According to r²SCAN+rVV10, an O atom (in O3Ru; bonded to Ru, and to Si of the surface) of reacted RuO4 (split into O2Ru (on Ge and Si), O (on Si) and O (on Ge and Si)) on Si₀.₅Ge₀.₅(100) passivated with OH on the Si end and H on the Ge end of every dimer, switching sides from one dimer to the next in the row (coverage 0.82 per nm²) (remark: one random arrangement of the alloy; other products may be lower) has an O–Ru bond length of 1.96 Å, a bond length between adsorbate O and surface Si of 1.62 Å and a vertical distance above the highest heavy atom of the adsorbate-free surface of 0.1 Å.